DFT results

[r2SCAN+rVV10] CuInAsO5 [P4/nmm] (remark: the magnetic order is undecided): net magnetic moment = 0.12 μB/atom
[r2SCAN+rVV10] BiSc3O6 [P212121]: net magnetic moment = 0.00 μB/atom
[HSEsol] CaBe(CO3)2 [C2]: net magnetic moment = 0.00 μB/atom
[r2SCAN] Ca6TcO8 [Fm-3m]: net magnetic moment = 0.00 μB/atom
[r2SCAN] RbNbO3 [P63/mmc]: net magnetic moment = 0.00 μB/atom
[r2SCAN+U] SrLaMnFeO6 [R3]: net magnetic moment = 0.80 μB/atom
[r2SCAN+U] Ni2FeF7 [P4/mmm]: net magnetic moment = 0.00 μB/atom
[r2SCAN+rVV10] PbZr3O2 [Cmcm]: net magnetic moment = 0.00 μB/atom
[HSE06+D3] Li4MnTe3 [P-3m1]: net magnetic moment = 0.00 μB/atom
[r2SCAN+rVV10] Cu6InP3 [Imm2]: net magnetic moment = 0.00 μB/atom
[r2SCAN] Na2TcPb [P4/mmm] (remark: the magnetic order is undecided): net magnetic moment = 0.01 μB/atom
[r2SCAN+rVV10] RuVO5 [Pbcm]: net magnetic moment = 0.00 μB/atom
[r2SCAN] SrIrO4 [P-1]: net magnetic moment = 0.00 μB/atom
[r2SCAN] SbAsS3 [P-1]: net magnetic moment = 0.00 μB/atom
[r2SCAN] Hg2CdO2 [R-3m]: net magnetic moment = 0.00 μB/atom
[r2SCAN] FeTaO4 [Pmc21]: net magnetic moment = 0.00 μB/atom
[r2SCAN+rVV10] Ba4As2Te [I-42d]: net magnetic moment = 0.00 μB/atom
[r2SCAN] Si2CO6 [I41/amd]: net magnetic moment = 0.00 μB/atom
[r2SCAN] GeSiO4 [P-421m]: net magnetic moment = 0.00 μB/atom
[r2SCAN] NiPdB [Pmn21]: net magnetic moment = 0.00 μB/atom
[r2SCAN+rVV10] GeTaWS7 [P-1]: net magnetic moment = 0.00 μB/atom
[r2SCAN] FeRu4Si [P-6m2]: net magnetic moment = 0.00 μB/atom
[r2SCAN] Li2BaMn4N4 [I4/mmm]: net magnetic moment = 0.00 μB/atom
[r2SCAN+rVV10] Sc7As3S6 [P-31m]: net magnetic moment = 0.00 μB/atom